Calculated properties

When Co1 Pt1 (tetragonal, P4/mmm) is measured, the saturation moment per atom is 1.18 μB.
Q: What does PBE give for Co1 Pt1 (space group Pm3̄m)?
A: The magnetic moment is 1.2 μB/atom.

Task: estimate the PBE+D3(BJ) result for Hf2VS6 (space group P-3m1).
Answer: magnetic moment 0.1 μB/atom

Task: estimate the PBE result for manganese(II) selenide (MnSe) (space group I4̄m2) (+2% isotropic strain within the (110) plane).
Answer: magnetic moment 0.0 μB/atom

Q: What does PBE give for Cr2 K1 La1 O6 (space group P4/mmm) (at p = 2 GPa)?
A: The magnetic moment is 0.4 μB/atom.

Task: estimate the PBEsol0 result for Ge1 Mn1 O6 Sr2 (space group P3̄m1) (remark: not the ground state).
Answer: magnetic moment 0.3 μB/atom

Task: estimate the vdW-DF-cx result for Hf1 V1 (space group P6̄m2).
Answer: magnetic moment 0.5 μB/atom

Q: What does LDA give for Al1 Mo4 S8 (space group F4̄3m) (+1.5% biaxial strain in (001), no Poisson relaxation)?
A: The magnetic moment is 0.0 μB/atom.

Task: estimate the PBEsol result for Fe1 Ni5 O6 (space group C2/m) (remark: not the ground state).
Answer: magnetic moment 1.1 μB/atom

Q: What does LDA give for Co1 Ni1 Pt2 (space group Pmmm) (-4.5% biaxial strain in (001), no Poisson relaxation)?
A: The magnetic moment is 0.6 μB/atom.

Task: estimate the r2SCAN result for Nb1 O6 Ru1 Sr2 (space group I4/m).
Answer: magnetic moment 0.1 μB/atom

Task: estimate the r2SCAN result for Cs1 F6 Ni1 V1 (space group Imma).
Answer: magnetic moment 0.0 μB/atom

Q: What does r2SCAN give for Au4 Ce1 Si2 (space group Cmmm) (+3% isotropic strain within the (100) plane)?
A: The magnetic moment is 0.1 μB/atom.